Calculated properties

| Compound | Space group | System | Functional | Remark | Substitution energy [eV] |
|---|---|---|---|---|---|
| rhombohedral Sc$_{2}$Fe$_{3}$Ir | R$\bar{3}$m, no. 166 | $\mathrm{Co_{Fe}}$ center, 1 out of 12 | HSE06 | doubtful: it includes the strain energy of another functional's geometry | -0.21 |
| D022 TiAl$_{3}$ | I4/mmm, no. 139 | $\mathrm{Ru_{Al}}$ center (site 2 of 2), 1 out of 27 | r²SCAN+SOC | doubtful: it includes the strain energy of another functional's geometry | 0.32 |
| hexagonal MgAlB$_{4}$ | P6/mmm, no. 191 | $\mathrm{Sn_{Al}}$ center, 1 out of 4 | OFR2 | doubtful | 3.45 |
| orthorhombic Ba$_{2}$CuO$_{3}$ | Immm, no. 71 | $\mathrm{Br_{O}}$ center (next to 2 Cu), 1 out of 15 | vdW-DF | doubtful: it includes the strain energy of another functional's geometry | 2.62 |